Calculated properties

- Cu3AgO2 (R-3m): DFT-PBE (remark: doubtful: the cell and its end members may not have kept one structure) energy of mixing ΔE_mix (reference states: Cu₂O and Ag₂O, both in space group Pn3̄m) -27.24 meV atom⁻¹